Computed values

- amorphous InGaZnO4 of low density (5.53 g/cm³), Ga atom (bonded to 4 O; 2.31 Å from the defect) at interstitial H (charge -1; as a hydroxyl; nearest metals Ga at 2.3 Å, Zn at 2.6 Å, In at 2.8 Å, In at 2.8 Å and Zn at 2.9 Å): DFT-r2SCAN (remark: not checked against measurements; a learned potential made the glass; it may ionize in a larger cell; metals trap two of the electrons, and in HSE06 such forms are almost never as stable as charge +1; includes a lasting rearrangement of the glass; without the cell's charged background, about 0.2 eV higher per unit of positive charge; with the core hole its sign may differ) initial-state Ga 1s binding energy relative to the average for gallium in the defect-free film 0.19 eV, defect-induced initial-state shift in the Ga 1s binding energy of the same atom 0.20 eV